Compound & Symmetry & System & Theory & Remark & Result \\
\hline
substrate-free HfO2 film 16 cation layers thick, cut parallel to the (110) plane of the monoclinic P21/c crystal & - & bare & PBEsol on r2SCAN+rVV10 geometries & not checked against measurements & surface formation energy (mean of both faces) 1.53 J/m2; energy measured from that of the bulk P21/c monoclinic structure 226.2 meV per cation; absolute difference in E_vac between the top and bottom surfaces 0.00 eV \\
substrate-free Hf0.5Zr0.5O2 film 7 cation layers thick, cut parallel to the (110) plane of the monoclinic P21/c crystal & - & Hf and Zr in alternate planes, bare & r2SCAN on r2SCAN+rVV10 geometries & not checked against measurements & surface formation energy (mean of both faces) 1.74 J/m2; energy measured from that of the bulk P21/c monoclinic structure 592.5 meV per cation; relative energy of the parent bulk polymorph, referenced to bulk monoclinic P21/c 0.3 meV per cation; absolute difference in E_vac between the top and bottom surfaces 0.14 eV \\
free-standing (112) slab of tetragonal (P42/nmc) ZrO2 with 16 cation layers & - & indexed on a 3.6 × 3.6 × 5.2 Å cell, bare & LDA on r2SCAN+rVV10 geometries & not checked against measurements & surface formation energy (mean of both faces) 1.84 J/m2; energy measured from that of the bulk P21/c monoclinic structure 319.6 meV per cation; relative energy of the parent bulk polymorph, referenced to bulk monoclinic P21/c 54.7 meV per cation; absolute difference in E_vac between the top and bottom surfaces 0.00 eV \\
TiSi (titanium monosilicide) & No. 62 & (111)-oriented surface, outer planes as cut: Ti/Si/Si/Ti at depths of 0.0/0.6/1.0/1.6 Å, axes: 6.5 × 3.6 × 5.0 Å & r2SCAN+rVV10//rev-vdW-DF2 & not checked against measurements & surface formation energy 2.54 J/m2 \\